DFT results

HSE run on Al4N3P (Pm-3m, no. 221) finished: theoretical band gap = 1.69 eV
AM05 run on ordered PbSi1.5Ge2.5 (R3m, no. 160) finished: theoretical band gap = 0.00 eV
LDA+SOC run on CdAg3 (P-6m2) finished: density of states within about 0.2 eV of the Fermi level = 0.288 states/eV per atom
revTPSS run on CuHfTi (P4/nmm, no. 129) finished: theoretical band gap = 0.00 eV
PET-OMat-S+D3(BJ) (machine-learned potential) run on I6MgV2 (C2/m, no. 12) finished: lowest optical phonon at the zone centre (negative if imaginary) = 44.67 cm⁻¹
vdW-DF-cx run on Cd3GeI8 (R-3m, no. 166), (0001)-plane biaxial strain: +1% finished: energy relative to the unstrained cell = 1.078 meV/atom, mean in-plane stress, positive in tension = 0.478 GPa
MACE-MPA-0 (machine-learned potential) run on ordered PbSnS1.5Se0.5 (R-3m, no. 166), -3% uniaxial strain parallel to [0001] (remark: without LO-TO splitting) finished: top optical phonon = 238 cm⁻¹
r²SCAN run on AlGa2N4Y (Pmm2, no. 25) finished: mean electron mass = 0.23 electron masses
HSEsol run on KNO2 (Amm2) finished: mean electron mass = 2.64 electron masses
rSCAN run on HfS2Se2Sn (P-3m1, no. 164), (0001)-plane biaxial strain: -0.5% finished: theoretical band gap = 0.43 eV
GGA-PBEsol run on Cu2GeHgS2Te2 (Fmm2, no. 42), (010)-plane biaxial strain: -1.6% finished: density of states within about 0.2 eV of the Fermi level = 0.094 states/eV per atom, energy relative to the unstrained cell = 4.232 meV/atom, mean in-plane stress, positive in tension = -1.837 GPa
rVV10 run on LaCl2Br (R-3m) finished: theoretical band gap = 2.57 eV
RPA@r²SCAN run on SrAuSb (P-6m2) finished: energy of formation = -0.91 eV per atom
r²SCAN run on BiKSTe (R3m, no. 160) finished: energy of formation = -0.82 eV per atom
DD-r²SCANH run on Rb2TeCl4I2 (I4/m) finished: theoretical band gap = 3.41 eV
HSEsol run on Mg4NiRh3 (R-3m, no. 166) finished: density of states within about 0.2 eV of the Fermi level = 0.351 states/eV per atom
HSE run on AgRhVW (Pmmm, no. 47) finished: energy of formation = 0.24 eV per atom
mBEEF run on GeNb2O8Sr (C2/m, no. 12) finished: energy of formation = -2.77 eV per atom
MACE-MPA-0 (machine-learned potential) run on CInOSc (P63mc, no. 186) finished: elastic constant C44 = 27.53 GPa, Poisson's ratio (Hill average) = 0.316, longitudinal speed of sound in a polycrystal = 5.566 km/s, transverse speed of sound in a polycrystal = 2.887 km/s, elastic Debye temperature = 398.1 K
SevenNet-0 (machine-learned potential) run on Fe4Ir (I4/m, no. 87) finished: lowest optical phonon at the zone centre (negative if imaginary) = 112.7 cm⁻¹
r²SCAN+rVV10 run on H6In2Ti (C2/m, no. 12) finished: density of states within about 0.2 eV of the Fermi level = 0.273 states/eV per atom
r²SCAN run on Cd6HgTe7 (R3m, no. 160) finished: theoretical band gap = 0.68 eV
rVV10 run on AsCu2S8Sb (C2, no. 5) finished: lowest optical phonon at the zone centre (negative if imaginary) = 50.24 cm⁻¹
r²SCAN run on CaMgAg (I4mm) finished: mean Fermi velocity = 5.854 10⁵ m/s, Drude plasma energy (mean over directions) = 5.162 eV, Drude plasma energy (in the basal plane) = 5.353 eV, Drude plasma energy (along c) = 4.756 eV, resistivity times mean free path, ρλ (mean over directions) = 14.92 10⁻¹⁶ Ω m², resistivity times mean free path, ρλ (in the basal plane) = 14.46 10⁻¹⁶ Ω m²